FeNiSi (Pnma); r²SCAN; density: 6.93 g/cm³; energy above competing phases: 32 meV/atom; cohesive energy: 5.02 eV/atom; states at Fermi level: 0.33 per eV per atom
Pb2Ti3O8 (C2/m), neutral oxygen vacancy defect; r²SCAN (remark: unsure); change of the net moment by a vacancy: 0.00 μB